Simulation summary

orthorhombic Sc2Ni2Ge (Immm, #71) / r2SCAN meta-GGA / bulk modulus B: 126 GPa
hexagonal KSiBO4 (P63, #173) / r2SCAN meta-GGA / ΔH_f: -2.72 eV per atom
hexagonal Rb3Ba2BiI4 (P63/mmc, #194) / r2SCAN meta-GGA / ΔH_f: -1.66 eV per atom
SrCaMnSb2 (Cc) / HSE06 hybrid DFT / ΔH_f: -0.92 eV per atom
BaThO3 (Pm-3m) / r2SCAN meta-GGA / calculated E_g (direct): 3.69 eV
orthorhombic CaRhO3 (Cmcm, #63) / r2SCANh / largest site-resolved magnetic moment: 0.51 Bohr magnetons / μ_0M_s: 0.00 T
monoclinic Ba2GaGeN (P21/m, #11) / r2SCAN meta-GGA / magnetization M: 0.00 μB per atom
LaCo2Cu3 (P6/mmm) / GGA-PBE / magnetization M: 0.32 μB per atom
rhombohedral Yb6Ni3Al7O24 (R-3c, #167) / r2SCAN+U / average volume per atom: 10.7 Å³ per atom
tetragonal CsBaAs (P4/nmm, #129) / r2SCAN meta-GGA / ΔH_f: -0.96 eV per atom
trigonal SrFe2O4 (P-31m, #162) / r2SCAN meta-GGA / magnetization M: 0.00 μB per atom
hexagonal Ba3SnSe3Cl2 (P63/mcm, #193) / r2SCAN+rVV10 / magnetization M: 0.00 μB per atom
BaCdO2 (P3121) / r2SCAN+rVV10 / ΔH_f: -2.03 eV per atom
tetragonal GaMoF4 (I41md, #109) / r2SCAN+U / magnetization M: 0.00 μB per atom
CuB3Se5 (P1) / r2SCAN meta-GGA / calculated E_gap: 1.86 eV
BiAl(BO3)2 (R-3) / r2SCAN meta-GGA / ΔH_f: -2.48 eV per atom